First-principles data

DFT (LDA) predicts that Te [Pm-3m] has a density of states within about 0.4 eV of the Fermi energy of 0.585 states/eV per atom. MS0 gives IrNZr3 [#63] a density of states within about 0.4 eV of the Fermi energy of 0.566 states/eV per atom.